DFT results

Na2CeSnI8 [P2/m] / r²SCAN+rVV10 / average net Bader charge per Na atom: 0.86 e / average net Bader charge per Ce atom: 1.87 e / average net Bader charge per Sn atom: 1.09 e / average net Bader charge per I atom: -0.59 e
Ag6RuF12 [R-3] / r2SCAN / average net Bader charge per Ag atom: 0.95 e / average net Bader charge per Ru atom: 2.30 e / average net Bader charge per F atom: -0.66 e
Zr3CTe [Cmcm, #63] / r2SCAN / average net Bader charge per Zr atom: 1.28 e / average net Bader charge per C atom: -2.25 e / average net Bader charge per Te atom: -1.60 e
La2UN4 [Pbam, #55] / r2SCAN / average net Bader charge per La atom: 1.88 e / average net Bader charge per U atom: 2.51 e / average net Bader charge per N atom: -1.57 e